DFT results

Compound & Space group & Case & Method & Remark & Electronic density of states near the Fermi level (within about 0.4 eV) [states/eV per atom] \\
\hline
Si$_{3}$Sn & Pm & neutral vacancy on the silicon sublattice (site 2 of 9), 24-atom cell & LDA & - & 0.195 \\
Mg2Pt6B & Fm-3m & - & HSE06 & - & 0.374 \\
AlCuTiW$_{5}$ & Pmm2 & - & optB88-vdW & - & 0.896 \\
HfNScZr$_{2}$ & P2/m & tin replacing zirconium, 1 in 12 & mBEEF & - & 0.864 \\
Au$_{2}$NiSc$_{3}$ & P4/mmm & platinum replacing nickel, 1 in 4 & GGA-PBEsol & - & 0.793 \\
LaHf2Ir2 & I4/mmm & Pt substituting for Ir, 25% Pt & MS2 & - & 0.723 \\
Ga$_{2}$La$_{2}$Sn & P4/mbm & - & r2SCAN+SOC & - & 0.524 \\
ZrGe & Pnma & Hf substituting for Zr, 1 in 16 & N12 & doubtful: the average over energy may be far from the value at the Fermi level itself, and can even change the other way & 0.324 \\